r2SCAN ΔSCF on r2SCAN+rVV10 geometries run on pristine β-Ga₂O₃(010), Cl atom (in BCl2; bonded to B) of reacted BCl3 (split into BCl2 (on Ga and O) and Cl (on Ga)), surface coverage 0.73 nm⁻² (remark: not checked against measurements; the surface is metastable, as it has a lower form; other products may be lower) finished: Cl 2p3/2 binding energy minus that of Cl bonded to B in gaseous BCl₃ = -1.59 eV, initial-state term of ΔEB(Cl 2p3/2) relative to Cl attached to B in BCl₃ gas = -0.33 eV, final-state term of ΔBE(Cl 2p3/2) vs. gas-phase BCl₃ (reference Cl bonded to B) = -1.26 eV
LAK on r2SCAN geometries run on amorphous In-Ga oxide (In:Ga = 3:1), In atom (bonded to 5 O at 2.08 to 2.25 Å), defect-free, quenched sample 7 (remark: such values missed their lab check, which had only other elements; a learned potential made the glass) finished: C_Q(¹¹⁵In) = 310 MHz
PBEsol on HSE06 geometries run on monoclinic hafnium oxide, In substituting for Hf next to the Cu interstitial, charge +1, spin 1/2, about C1 symmetry, nucleus: Hf with 7 O at 2.04 to 2.25 Å, 3.78 Å from the atom with the most spin finished: spin-up minus spin-down electron count in the atom's Voronoi cell = 0.004 electrons
DFT-LDA run on polar orthorhombic (Pca21) Hf0.5Zr0.5O2 with Sr on 3.12% of the cation sites and compensating vacancies on 1.56% of the O sites, (111) film at -2% biaxial strain, one quasi-random Zr16Hf15SrO63 cell, uniform polarization reversal with oxygen crossing the cation planes, through Pbcm (remark: the same calculation in r2SCAN+rVV10 missed its lab check; real films switch at far lower fields) finished: intrinsic Ec from the steepest slope of the path (forward) = 16.9 MV/cm, Ec,int from the path's maximum slope, backward direction = 20.4 MV/cm
rev-vdW-DF2//r2SCAN+rVV10 run on Si₀.₅Ge₀.₅(100)(2×1) with one F per dimer atom, etch step F(g) → F (on its neighbour Si), with none of the surface's bonds parted, though Ge-Si is stretched to 3.0 Å (the first reaction of F• near the Ge-Si back bond of (*Si)2(*SiF)GeF), near the site: one Si atom starts bonded to Si at 2.35, Ge at 2.39, Ge at 2.40, Ge at 2.40 Å, 1.22 nm² cell (remark: not checked against measurements; its electronic state is in doubt; one random arrangement of the alloy) finished: reaction energy ΔEr from the isolated reactants to the product = -3.97 eV
DFT (r2SCAN) run on amorphous In-Zn oxide (In:Zn = 1:2), O atom (bonded to 1 In and 3 Zn; 2.68 Å from the defect) at an O vacancy with one H 2.5 Å away (charge -1; as H on metal; the missing O was bonded to 1 In and 3 Zn; the metals nearest to the vacant site are In at 1.6 Å, Zn at 1.8 Å, Zn at 1.8 Å, Zn at 2.1 Å and In at 3.4 Å) (remark: such values missed their lab check; a learned potential made the glass; it may ionize in a larger cell; metals trap two of the electrons, and in HSE06 such forms are almost never as stable as charge +1) finished: ¹⁷O quadrupole coupling C_Q (eQV_zz/h) = -3.30 MHz, electric field gradient asymmetry parameter = 0.71
ωB97X-D3(BJ) run on gaseous CoCp(NCMe)⁺, quartet, rearranged, cation of: (acetonitrile)(cyclopentadienyl)cobalt finished: net atomic charge of cobalt in the Hirshfeld scheme = 0.47 e, Hirshfeld spin population on the Co atom = 2.56
RPBE//rev-vdW-DF2 run on the reaction Si3H8* + Cl* → SiH3SiH2SiH2* + HCl* on Si/Ti-terminated Ti5Si3(0001) (remark: not checked against measurements; the program warned about an electronic state; an adsorbate has partly split) finished: energy of reaction with all species adsorbed separately = 1.82 eV
optB86b-vdW on r2SCAN geometries run on niobium nitride (NbN) [P6̄m2], vacancy-mediated migration of Ga, occupying the Nb lattice site, associated with a missing Nb atom (remark: the same calculation in r2SCAN missed its lab check) finished: Ea for diffusion at constant cv = 2.32 eV
DFT (r2SCAN) run on an O vacancy with added NH near the interface of orthorhombic HfO2(100) on amorphous SiO2, 0.3 Å into the orthorhombic HfO2 from interface 1 (remark: one site in one model; includes a wider rearrangement of the stack; not checked against measurements) finished: binding energy (positive if bound) relative to a free NH radical, charge +1 before and after = 4.68 eV
transition-state theory on HSE06-D3(BJ)//r2SCAN+rVV10 run on amorphous AlOF, ligand transfer F* + CCl4 → Cl* + CFCl3, which hands Cl to a top Al atom (originally bonded to 4 F and 2 O), 1.39 nm^2 surface supercell (remark: r2SCAN+rVV10 missed its lab check on barriers; a higher saddle may lie on the way; one site of one small amorphous model; the starting site has a lower form) finished: log10 r (r in s⁻¹ per free site) from the gas phase at 1 Torr, 150 °C = -8.7, log10 r (r in s⁻¹ per free site) from the gas phase at 1 Torr, 250 °C = -6.7, log10 r (r in s⁻¹ per free site) from the gas phase at 1 Torr, 350 °C = -5.4, log10(k/s⁻¹) from the adsorbed state at 150 °C = -3.7, log10(k/s⁻¹) from the adsorbed state at 250 °C = -0.6, log10(k/s⁻¹) from the adsorbed state at 350 °C = 1.5
HSE06 on r2SCAN+rVV10 geometries run on tetragonal (P42/nmc) ZrO2 with Ga on 12.5% of the cation sites and compensating vacancies on 3.12% of the O sites, clamped to the polar phase's (001) plane at -2% biaxial strain, in its own lowest orientation, one quasi-random Zr28Ga4O62 cell (remark: the same calculation in r2SCAN+rVV10 missed its lab check; the tetragonal cell is distorted, and is tetragonal only on average) finished: relative phase energy with the monoclinic film taken as zero = 10.0 meV per formula unit
DFT (r2SCAN) run on interstitial H near the interface of HfO2/SiO2 on Si0.75Ge0.25(001) strained to Si, 1.3 Å into the amorphous SiO2 from interface 1, the upper (001) face of Si0.75Ge0.25 against SiO2, bonded to 1 Si at charge +1, bonded to 1 Si at charge -1, Fermi level at the VBM of Si0.75Ge0.25, against H2 molecules (remark: one site in one model; not checked against measurements) finished: defect formation energy E_f for q = -1 = 0.77 eV
RPBE run on adsorbed Sn monomer at a type-B step (triangular microfacet) on Cu(111) (remark: the same calculation in r2SCAN+rVV10 missed its lab check on metal adatoms) finished: E_ads at the step foot (vs. free atom, negative = bound) = -3.460 eV
rev-vdW-DF2 run on dissociation of adsorbed Al(C₂H₅)Cl into Al(C₂H₅)* and Cl* on Al-terminated ZrAl₃(110) (D0₂₃ structure) (remark: this method missed its lab check) finished: transition-state energy relative to the adsorbed reactant = 0.12 eV
HISS + transition-state theory with a kT/h prefactor run on near-interface Si dangling bond with three Si back-bonds at HfSiO₄/Si(001), 0.5 Å into the Si from interface 2, the lower (001) face of Si against HfSiO4, total charge 0, reaction: Si-H → H in one of that atom's back bonds (remark: one path at one site in one model; the same calculation in HSE06 missed its lab check) finished: log10(k_forward [s⁻¹]), ZPE included, at 125 °C = -9.6, log10(k_forward [s⁻¹]), ZPE included, at 400 °C = -0.2, log10(k_reverse [s⁻¹]) at 125 °C, incl. ZPE = 10.5, log10(k_reverse [s⁻¹]) at 400 °C, incl. ZPE = 11.7